DFT results

cubic BN (boron nitride) (F4̄3m), (C_{B}–Va_{N}) defect complex, charge +1, spin 1/2, about C3v symmetry, nucleus: B with 4 N at 1.56 Å, 3.7 Å from the atom with the most spin, mean of 3 alike
functional: DD-PBE0 on HSE06 geometries
isotropic ¹¹B hyperfine coupling a: 3.18 MHz
axial ¹¹B hyperfine coupling b (A∥ = a + 2b): 0.61 MHz
quadrupole coupling eQVzz/h of ¹¹B: 0.12 MHz
net spin on the atom (in its Voronoi cell): 0.002 electrons